{"compound": "KYIn2I3Cl3", "space_group": "P1", "method": "DFT-r2SCAN", "remark": "doubtful: the cell and its end members may not have kept one structure", "excess enthalpy over a mechanical mixture of R3 KYIn2Cl6 and R3 KYIn2I6 [meV per atom]": -5.064}